DFT results

amorphous In-Ga mixed oxide with a molar In-to-Ga ratio of 1:1, metal with the most spin at an O vacancy (charge +1)
functional: DFT-r2SCAN
remark: not checked against measurements; a learned potential made the glass; this method's Ga and In couplings were 30 to 70% too small in two measured radicals; the isotropic part lacks core polarization; such forms are almost never the stable ones; some sites may ionize in a larger cell
isotropic ¹¹⁵In hyperfine coupling (mean over 12 sites where that is In): 3575 MHz
lowest ¹¹⁵In Fermi contact hyperfine coupling over 12 sites where the metal in question is In: 1972 MHz
¹¹⁵In isotropic hyperfine constant A_iso (highest of the 12 sites at which that atom is In): 7640 MHz
scatter (1σ) of the isotropic ¹¹⁵In hyperfine coupling (over 12 sites where that is In): 2017 MHz

monoclinic ZrO₂ in P2₁/c, silicon dopant on a zirconium site (SiZr), μ_tot(q = +1) = 1 μB, μ_tot(q = 0) = 0 μB, q = +1 in a metastable atomic configuration
functional: HISS
mass-weighted lattice relaxation ΔQ between the +1 and 0 charge states: 2.62 amu^½ Å
peak atomic displacement for the +1/0 charge-state pair: 0.22 Å

MgAu2Ga in P63/mmc
functional: r²SCAN + spin-orbit coupling + Boltzmann transport
remark: the same calculation in r2SCAN missed its lab check
phonon-limited electrical resistivity along a at 295 K: 7.39 μΩ cm
electron-phonon resistivity at 295 K along [001]: 20.7 μΩ cm
orientationally averaged phonon-limited resistivity at 295 K: 9.40 μΩ cm

amorphous In-Ga-Zn oxide (In:Ga:Zn = 10:1:1), In atom (with a share of the trapped electrons; neighbours O at 2.17, 2.19, 2.20 and 2.39 Å; nearest metal In at 2.97 Å; 1.95 Å from the defect) at an O vacancy holding one H (charge -1; as H on metal; the missing O was bonded to 3 In and 1 Zn; nearest metals In at 1.7 Å, In at 2.0 Å, In at 2.3 Å, In at 3.5 Å and In at 3.9 Å)
functional: HSE06 on r²SCAN geometries
remark: such values missed their lab check, which had only other elements; a learned potential made the glass; it may ionize in a larger cell; metals trap two of the electrons, and in HSE06 such forms are almost never as stable as charge +1
indium-115 quadrupolar coupling C_Q: -253 MHz
electric-field-gradient (EFG) asymmetry η: 0.73

InGaZnO₄ in P2/m, sulfur dopant on an oxygen site (SO), cation-ordered phase, lowest-total-energy configuration at each defect charge
functional: DFT-HSE06
remark: not checked against measurements
relaxation volume ΔV_rel of the 0 charge state: 14.4 Å3
formation energy sensitivity to equibiaxial tensile strain in the (001) plane for the defect with charge 0, ∂E_form/∂ε: -13 meV/%
dE_f/dε (uniaxial stress ∥ [100], tensile ε > 0, q = 0): -7 meV/%

an adatom of Au on free-standing monolayer 2H-WTe2
functional: rev-vdW-DF2
remark: not checked against measurements
binding energy of the free neutral atom to the sheet (positive if bound): 1.20 eV

amorphous Al₂O₃ with 7.2 OH/nm², reaction OH* + tBuCOOH → O2CtBu* + H2O (tBuCOOH = pivalic acid), 1.11 nm² of surface per supercell
functional: optB88-vdW//r²SCAN+rVV10
remark: not checked against measurements; one patch of a glass that a learned potential made; the slab has a lower form
adsorbed-product state energy with respect to the isolated reactants: -1.34 eV
energy of the separated products relative to the separated reactants, with surface annealing: -0.55 eV

otherwise H-passivated Si(001)-2×1 surface, reaction C2H4(g) → C2H4* (addition to dangling bonds; one C atom bonds to each site) at the two atoms of one dimer (bare Si and bare Si), slab model with a 2.36 nm² lateral cell
functional: r²SCAN+rVV10
zero-point energy correction to the activation energy from the adsorbed state: -0.01 eV
zero-point energy correction to the transition-state energy relative to the separated reactants: 0.05 eV
ZPE(adsorbed state before reaction) − ZPE(separated reactants): 0.06 eV
ZPE contribution to the overall reaction energy, from the separated reactants to the product: 0.10 eV